Calculated properties

orthorhombic MgCd₂S₃ (Cmc2₁) by r2SCAN → bulk modulus 60 GPa
Ga2SiSe (I-42d) by HSE06 → net moment 0.00 μB/atom
orthorhombic CePtSi₂ (Cmcm) by r2SCAN → density 8.54 g/cm³, energy above competing phases -20 meV/atom, cohesive energy 5.82 eV/atom, states at Fermi level 0.65 per eV per atom
tetragonal Al₂TeS₂ (I4₁md) by AMSET without the carriers' screening of phonons (r²SCAN's bands fitted to HSE06's, with spin-orbit coupling) → share of polar phonons in the pure crystal's scattering of holes at 900 K 89 %, ratio of the best axis's peak power factor with holes at 900 K by AMSET to the worst axis's at that doping 2.0, peak power factor with holes at 900 K by AMSET along the best axis 3.3 μW/(cm K²), conductivity with 10¹⁹ holes per cm³ at 900 K by AMSET 1 S/cm, mobility with 10¹⁹ holes per cm³ at 900 K by AMSET 1 cm²/(V s)